Computed values

We ran SOGGA11 on a neutral Mg-on-Sc antisite (site 2 of 2) in MgSc4Ag5 [P4/mmm] (40-atom cell, from the pure elements) (remark: doubtful: it includes the strain energy of another functional's geometry) and found that its ΔEf is 0.0 eV.
When neutral antisite Mg on the La sublattice in cubic InLaMgSr [F-43m] (relative to the pure elements, supercell of 32 atoms) is calculated with DFT (PBEsol), the ΔEf is 0.6 eV.
When a neutral Sn interstitial in TiSn2TaSe8 [C2/m] (24-atom cell, from the pure elements) is calculated with HSE06+D3(BJ) (remark: doubtful: it includes the strain energy of another functional's geometry), the ΔEf is 0.3 eV.
We ran r2SCAN meta-GGA on a neutral Nb vacancy in NbNiCuAl [F-43m] (32-atom cell, from the pure elements) and found that its ΔEf is -1.0 eV.
When a neutral Li interstitial in CaSnN2 [R-3m] (28-atom cell, from the pure elements) is calculated with MACE-MPA-0 (machine-learned potential), the ΔEf is 1.6 eV.
We ran DFT (PBEsol) on a neutral vacant N site in rhombohedral C2N2TaZr3 [R-3m] (relative to the pure elements, supercell of 32 atoms) and found that its ΔEf is 3.2 eV.
We ran r2SCAN+SOC on a neutral F interstitial in In2AlN2As [Imm2] (30-atom cell, from the pure elements) (remark: doubtful: it includes the strain energy of another functional's geometry) and found that its ΔEf is -2.6 eV.
When neutral antisite Bi on the Sb sublattice (site 1 of 2) in tetragonal BiSb5Sr8 [I-4] (relative to the pure elements, supercell of 28 atoms) is calculated with optB88-vdW (remark: doubtful: it includes the strain energy of another functional's geometry), the ΔEf is 0.3 eV.
We ran HSE06 hybrid DFT on a neutral In vacancy in Nb3In [P4/mmm] (32-atom cell, Nb-rich) (remark: doubtful: it includes the strain energy of another functional's geometry) and found that its ΔEf is 2.7 eV.
We ran vdW-DF3-opt1 on a neutral vacant Rh site in tetragonal Hf3Rh2Zr [P4/mmm] (relative to the pure elements, supercell of 24 atoms) (remark: doubtful: it includes the strain energy of another functional's geometry) and found that its ΔEf is 2.8 eV.
When a neutral vacant Sn site in rhombohedral Cd5Se8Sn3 [R-3m] (relative to the pure elements, supercell of 32 atoms) is calculated with GAM (remark: doubtful: it includes the strain energy of another functional's geometry), the ΔEf is 0.1 eV.
We ran HSE06 hybrid DFT on a neutral vacant O site (site 1 of 4) in monoclinic MnO8V3 [C2] (relative to the pure elements, supercell of 24 atoms) (remark: not the ground state; doubtful: it includes the strain energy of another functional's geometry) and found that its ΔEf is 4.5 eV.
We ran DFT (PBEsol) on a neutral O vacancy (site 4 of 4) in TiHf2NbO8 [P1] (36-atom cell, from the pure elements) and found that its ΔEf is 5.8 eV.
We ran r2SCAN meta-GGA on neutral antisite Ti on the Sc sublattice (site 3 of 3) in rhombohedral N8Sc5Ti3 [R-3m] (relative to the pure elements, supercell of 32 atoms) and found that its ΔEf is 0.7 eV.
We ran r2SCAN meta-GGA on a neutral vacant Sr site in orthorhombic Pb3SrTe4 [Cmmm] (relative to the pure elements, supercell of 32 atoms) and found that its ΔEf is 5.6 eV.
We ran DFT (PBEsol) on a neutral vacant Se site (next to 1 Ga and 3 Rh) in a sheet of GaRhSe3 (relative to the pure elements, supercell of 20 atoms) and found that its ΔEf is 2.4 eV.
We ran PET-OMat-S (machine-learned potential) on a neutral vacant Al site in triclinic AlAsGa3Sb3 [P1] (relative to the pure elements, supercell of 32 atoms) and found that its ΔEf is 2.0 eV.
We ran MS-B86bl on a neutral vacant Sb site (site 2 of 2) in tetragonal CsKMg2Sb2 [P4mm] (relative to the pure elements, supercell of 24 atoms) (remark: doubtful: it includes the strain energy of another functional's geometry) and found that its ΔEf is 3.2 eV.
We ran DFT (PBEsol) on neutral interstitial C in monoclinic C5HfNb2Ta2 [C2/m] (relative to the pure elements, supercell of 30 atoms) and found that its ΔEf is 4.8 eV.
We ran SevenNet-l3i5+D3(BJ) (machine-learned potential) on neutral interstitial Al in rhombohedral Al4CdP4Se [R3m] (relative to the pure elements, supercell of 40 atoms) and found that its ΔEf is 2.0 eV.
We ran HSE06 hybrid DFT on a neutral vacant F site (next to 1 Au) in monoclinic AuCuF5 [C2/c] (relative to the pure elements, supercell of 28 atoms) (remark: doubtful: it includes the strain energy of another functional's geometry) and found that its ΔEf is 2.0 eV.
We ran HSE06 hybrid DFT on a neutral vacant Ti site in monoclinic O4TaTi [P2_1/c] (relative to the pure elements, supercell of 36 atoms) (remark: doubtful: it includes the strain energy of another functional's geometry) and found that its ΔEf is 5.2 eV.
When neutral interstitial Y in rhombohedral N8TaY3Zr3 [R-3m] (relative to the pure elements, supercell of 60 atoms) is calculated with HSE06 hybrid DFT (remark: doubtful: it includes the strain energy of another functional's geometry), the ΔEf is -3.2 eV.
When a neutral vacant Mn site in tetragonal Co2Ga3Mn [P4/mmm] (relative to the pure elements, supercell of 24 atoms) is calculated with DFT (PBEsol), the ΔEf is 0.5 eV.